DFT results

one F atom on free-standing graphene with a divacancy whose 4 rim atoms each carry one H, transition-state structure for through-plane transport | r2SCAN+rVV10 (remark: the highest hop lies on one face, not in the crossing) | distance d from the membrane midplane 1.45 Å | atoms-in-molecules (Bader) charge of the fluorine atom -0.64 e | on-site magnetic moment of F within the PAW radius 0.09 μB | d_min(guest F–sheet H) 1.78 Å | d_min(guest F–sheet C) 2.06 Å | maximum atomic displacement in the sheet 1.41 Å
one S atom on free-standing monolayer h-BN with a six-atom pore (one ring) whose 6 edge atoms are each terminated by one H, at its landing site | r2SCAN+rVV10 | distance d from the membrane midplane 1.91 Å | atoms-in-molecules (Bader) charge of the sulfur atom -0.24 e | on-site magnetic moment of S within the PAW radius 0.00 μB | d_min(guest S–sheet N) 1.85 Å | d_min(guest S–sheet B) 1.98 Å | maximum atomic displacement in the sheet 0.72 Å
individual Si atom on a suspended single-layer h-BN membrane with an isolated boron monovacancy, transition-state structure for through-plane transport | r2SCAN+rVV10 | distance d from the membrane midplane 0.24 Å | atoms-in-molecules (Bader) charge of the silicon atom 2.65 e | on-site magnetic moment of Si within the PAW radius 0.03 μB | d_min(guest Si–sheet N) 1.63 Å | maximum atomic displacement in the sheet 0.91 Å | distortion energy of the sheet 0.61 eV
Cl/graphene (one Cl atom, pristine free-standing sheet), transition-state structure for through-plane transport | r2SCAN+rVV10 (remark: bonds of the sheet break open) | distance d from the membrane midplane 0.55 Å | atoms-in-molecules (Bader) charge of the chlorine atom -0.10 e | on-site magnetic moment of Cl within the PAW radius 0.08 μB | d_min(guest Cl–sheet C) 1.65 Å | maximum atomic displacement in the sheet 2.75 Å | distortion energy of the sheet 14.86 eV
single Sc atom on free-standing ML 1H-MoTe2 with one empty Te column, at the site with the largest binding energy | r2SCAN+rVV10 (remark: at its deepest site the atom has taken the place of one Mo, which it pushed off) | vertical distance from the sheet midplane 0.00 Å | electrons lost by Sc according to Bader charge analysis 1.42 e | atomic moment of scandium by Hirshfeld analysis 0.22 μB | M_tot 1 μB | nearest-neighbor Sc–Mo distance 2.66 Å | nearest-neighbor Sc–Te distance 3.07 Å
single Sn atom on freestanding 1H-WSe2 monolayer with two adjacent Se column vacancies (four Se atoms missing), at the site with the largest binding energy | r2SCAN+rVV10 | vertical distance from the sheet midplane 2.32 Å | electrons lost by Sn according to Bader charge analysis 0.43 e | atomic moment of tin by Hirshfeld analysis 0.00 μB | M_tot 0.0 μB | nearest-neighbor Sn–W distance 2.83 Å
one Pt atom on free-standing pristine monolayer 1H-WSe2, at 6% biaxial tension, at its adsorption site | r2SCAN+rVV10 (remark: this method missed its lab check) | vertical distance from the sheet midplane 0.96 Å
single silicon atom on a pristine suspended single-layer 1H-WS2 membrane, at its landing site | r2SCAN+rVV10 | distance d from the membrane midplane 3.76 Å | atoms-in-molecules (Bader) charge of the silicon atom 0.43 e | on-site magnetic moment of Si within the PAW radius 0.44 μB | d_min(guest Si–sheet S) 2.20 Å | maximum atomic displacement in the sheet 0.03 Å | net spin magnetisation 2 μB
single Zr adatom on suspended single-layer 1H-MoS2 in which one vertical S pair is replaced by O, activated state for permeation through the membrane | r2SCAN+rVV10 | vertical distance from the sheet midplane 0.62 Å | electrons lost by Zr according to Bader charge analysis 1.96 e | atomic moment of zirconium by Hirshfeld analysis 0.00 μB | M_tot 0.0 μB | nearest-neighbor Zr–O distance 1.97 Å | nearest-neighbor Zr–Mo distance 2.56 Å
single Cd atom on freestanding pristine monolayer GaS, at its adsorption site | r2SCAN+rVV10 (remark: this method missed its lab check) | vertical distance from the sheet midplane 5.41 Å
one F atom on free-standing monolayer h-BN with a single B vacancy whose 3 rim atoms are replaced by O, where it lands | r2SCAN+rVV10 | distance d from the membrane midplane 1.79 Å | atoms-in-molecules (Bader) charge of the fluorine atom -0.84 e | on-site magnetic moment of F within the PAW radius 0.03 μB | d_min(guest F–sheet B) 1.42 Å | maximum atomic displacement in the sheet 0.74 Å | net spin magnetisation 1 μB
one In atom on free-standing pristine monolayer h-BN, at 6% biaxial tension, at its adsorption site | r2SCAN+rVV10 (remark: this method missed its lab check) | vertical distance from the sheet midplane 2.78 Å